Calculated properties

Crystal  Symmetry  Theory  CIE L*  a*  Color parameter b*  Metric chroma C*_ab
ordered Ta2.5Nb0.5Ru2  C2/m, #12  r2SCAN  82  0.00  0.00  0.00
ordered SrCu2In0.5Ga1.5  P-4m2, #115  r2SCAN  87  0.00  7  7
MgNi2Ge  P63/mmc, #194  r2SCAN  80  -3  17  17
TbNi4P2  P42/mnm, #136  r2SCAN  75  3  8  9
SrIrPdGaSn  P4/nmm, #129  r2SCAN  80  -1  9  9
Zr4AlAs  P4/mcc, #124  r2SCAN  79  -2  4  4
LaRuSbO  P4/nmm  r2SCAN  70  13  3  14
Ba2Rh3PdSb4  P-4m2, #115  r2SCAN  72  1  15  15